[HSE06 hybrid DFT] ordered Hg0.5Zn0.5O in #122: calculated band gap = 0.28 eV
[HSE06 hybrid DFT] YNpSb2 in P4/mmm, (110) surface, 6.1 Å film: magnetic moment = 0.99 μB/atom